- CuPtPdLa₂ (space group P2₁/m, No. 11): r²SCAN plasma energy 2.83 eV, v_F,rms 3.52 ×10⁵ m/s, ρλ 23.2 ×10⁻¹⁶ Ω m², smallest principal plasma frequency 2.61 eV, largest principal plasma frequency 3.12 eV, ρλ product along the best axis 19.3 ×10⁻¹⁶ Ω m²
- InLaAs (space group P4/nmm, No. 129): r2SCAN+rVV10 imaginary part of the interband dielectric function at 3 eV 11, imaginary part of the interband dielectric function at 5 eV 8.3
- Ta3Fe (space group P4/mmm): r²SCAN plasma energy 5.08 eV, v_F,rms 5.38 ×10⁵ m/s, ρλ 10.8 ×10⁻¹⁶ Ω m², smallest principal plasma frequency 3.22 eV, largest principal plasma frequency 5.79 eV, ρλ product along the best axis 8.25 ×10⁻¹⁶ Ω m²
- ε-vanadium oxyphosphate (space group Cc, No. 9): r2SCAN shifted to the HSE06 gap long-wavelength limit of the optical refractive index n_∞ 2.05, optical permittivity ε_opt 4.20, refractive index at 589 nm 2.14, Δn (long-wavelength limit) 0.071, birefringence Δn at 589 nm 0.069, Abbe no. 14
- CsLaGeS4 (space group P21/m): r2SCAN+rVV10 shifted to the HSE06 gap threshold energy for direct absorption of 1 per micrometer 3.80 eV, computed absorption onset relative to the band gap 0.50 eV, threshold energy for direct absorption of 10 per micrometer 4.25 eV, direct contribution to the absorption coefficient at 589 nm 0.00 per μm, photovoltaic efficiency limit of a 0.5 μm film from direct optical transitions 0.4 %
- In₂Pt₈Mg (space group Immm, No. 71): r²SCAN average interband contribution to Im(ε) in the 800–2500 nm range 47
- Sn₂Ag₂Sr₂Ba (space group R-3m, No. 166): r²SCAN worst-axis resistivity scaling figure of merit ρ_0 × λ 223 ×10⁻¹⁶ Ω m²
- NiMg₃Sc₄ (space group P4/mmm, No. 123): r²SCAN bare conduction-electron plasma energy E_p 3.87 eV, lowest of the three principal unscreened plasma energies 2.58 eV, lowest plasmon energy 12.32 eV, Q_LSP (−ε′/ε″) at 633 nm 0.39, solar energy absorption of an opaque layer 40 %, visible light transmission (VLT) through a 10 nm film 36 %
- NiAlSi (space group Pnma): r²SCAN reflectance dip wavelength 600 nm, dip reflectance 27 %
- Rh₅Hf₂Sb (space group Pbam, No. 55): r²SCAN Sb NQCC (absolute value) 145 MHz, frequency of the uppermost Sb NQR line 42.5 MHz
- GaCuRhSc (space group F-43m, No. 216): r²SCAN optical absorption per unit volume of a small spherical particle in water between 400 and 700 nm 17 μm²/μm³, optical absorption per unit volume of a small spherical particle in water between 700 and 1350 nm 7.8 μm²/μm³
- ZnCuIrMg (space group Pmmm, No. 47): r²SCAN average QTAIM charge of Mg 1.61 e, average QTAIM charge of Ir -1.42 e, average QTAIM charge of Cu -0.30 e, average QTAIM charge of Zn 0.11 e